Compound; Case; Functional; Remark; Result
clean platinum (111) surface; ordered monolayer of the phosphonic acid C10H6F17O3P (R-PO(OH)2 → RPO3* + H2, R = 1H,1H,2H,2H-perfluorodecyl), 1-molecule cell, 3.75 molecules/nm²; r2SCAN+rVV10 on rev-vdW-DF2 geometries; not checked against measurements; "SAM formation energy per molecule vs the unfunctionalized surface and gas-phase precursor (negative if exothermic) -0.93 eV; bare-surface work function Φ0 5.84 eV"
pristine ZrN(100); ordered monolayer of the phosphonic acid C6H7O3P (R-PO(OH)2 → RPO3H* + ½ H2, R = phenyl), 2-molecule cell, 4.77 molecules/nm²; r2SCAN+rVV10 on rev-vdW-DF2 geometries; not checked against measurements; "SAM formation energy per molecule vs the unfunctionalized surface and gas-phase precursor (negative if exothermic) -4.52 eV; bare-surface work function Φ0 2.31 eV"
bare m-ZrO2(001) surface; ordered monolayer of the sulfonic acid C18H38O3S (R-SO3H → RSO3* + H*, R = octadecyl, H* on a surface anion), 1-molecule cell, 3.73 molecules/nm²; rev-vdW-DF2; "not checked against measurements; the surface may rebuild to a lower form"; "SAM formation energy per molecule vs the unfunctionalized surface and gas-phase precursor (negative if exothermic) -4.19 eV; monolayer formation energy per unit area from the uncoated surface and the gas (negative if favourable) -15.6 eV/nm²"
hydroxylated rutile SnO2(110), with 4.7 terminal OH and 4.7 bridging OH per nm²; ordered monolayer of the aminosilane C10H17NSi (O-H* + R-SiMe2(NMe2) → O-SiMe2R* + HNMe2, R = phenyl), 1-molecule cell, 2.33 molecules/nm²; rev-vdW-DF2; "not checked against measurements; sensitive to the slab's thickness"; "SAM formation energy per molecule vs the unfunctionalized surface and gas-phase precursor (negative if exothermic) -0.88 eV; monolayer formation energy per unit area from the uncoated surface and the gas (negative if favourable) -2.0 eV/nm²"
clean aluminum (111) surface; ordered monolayer of the carboxylic acid C13H10O2 (R-COOH → RCOO* + ½ H2, R = biphenyl-4-yl), 2-molecule cell, 4.15 molecules/nm²; r2SCAN+rVV10 on rev-vdW-DF2 geometries; "not checked against measurements; a thicker slab binds a little more weakly"; SAM formation energy per molecule vs the unfunctionalized surface and gas-phase precursor (negative if exothermic) -2.46 eV
clean anatase TiO2(101) surface; ordered monolayer of the carboxylic acid C12H25NO2 (R-COOH → RCOO* + H*, R = 11-aminoundecyl, H* on a surface anion), 2-molecule cell, 5.17 molecules/nm²; rev-vdW-DF2; not checked against measurements; "SAM formation energy per molecule vs the unfunctionalized surface and gas-phase precursor (negative if exothermic) -2.17 eV; monolayer formation energy per unit area from the uncoated surface and the gas (negative if favourable) -11.2 eV/nm²"
bare Ir(111); ordered monolayer of the alkyne C10H18 (R-C≡CH → RCC* + ½ H2, R = octyl), 4.49 molecules per nm², 2 per cell; rev-vdW-DF2; "not checked against measurements; a thicker slab probably binds a little more strongly"; "SAM formation energy per molecule vs the unfunctionalized surface and gas-phase precursor (negative if exothermic) -2.25 eV; monolayer formation energy per unit area from the uncoated surface and the gas (negative if favourable) -10.1 eV/nm²"
pristine TiN(100); ordered monolayer of the phosphonic acid C12H24F3O3P (R-PO(OH)2 → RPO3H* + ½ H2, R = 12,12,12-trifluorododecyl), 2-molecule cell, 4.48 molecules/nm²; optB88-vdW on rev-vdW-DF2 geometries; not checked against measurements; SAM formation energy per molecule vs the unfunctionalized surface and gas-phase precursor (negative if exothermic) -4.66 eV
bare WC(0001), ending in W; ordered monolayer of the amine C4H11N (R-NH2 → RNH2*, R = butyl), 3.9 molecules per nm², 2 per cell; rev-vdW-DF2; not checked against measurements; "SAM formation energy per molecule vs the unfunctionalized surface and gas-phase precursor (negative if exothermic) -1.45 eV; monolayer formation energy per unit area from the uncoated surface and the gas (negative if favourable) -5.7 eV/nm²; bare-surface work function Φ0 5.12 eV"